First-principles data

formula	space group	theory	2p-projected local density of states at the Fermi level per eV per nitrogen atom
La3ThPa2N6	C2/m	r2SCAN	0.025